Simulation summary

monoclinic Ga2O3, oxygen-site fluorine paired with gallium-site iron (F_O–Fe_Ga), charge 0, spin 2, on the O site with 3 Ga at a mean 1.91 Å and the Ga site with 6 O at a mean 2.00 Å, about C1 symmetry, nucleus: Fe with 5 O at 1.98 to 2.19 Å and 1 F at 2.26 Å, part of the defect and with the most spin by r²SCAN on HSE06 geometries (remark: transition-metal guests' couplings missed their lab check; the orbital term is left out, and may be large) → isotropic hyperfine constant a of iron-57 -16.1 MHz, ⁵⁷Fe dipolar hyperfine parameter A_dip (A∥ = A_iso + 2A_dip) 5.40 MHz
GaN, nitrogen-site arsenic paired with gallium-site iron (As_N–Fe_Ga), charge +1, spin 2, about C3v symmetry, nucleus: Fe with 3 N at 1.91 Å and 1 As at 2.30 Å, part of the defect and with the most spin by PBEsol on HSE06 geometries (remark: transition-metal guests' couplings missed their lab check; may be spin-contaminated; the orbital term is left out, and may be large) → isotropic hyperfine constant a of iron-57 -8.74 MHz, ⁵⁷Fe dipolar hyperfine parameter A_dip (A∥ = A_iso + 2A_dip) -3.47 MHz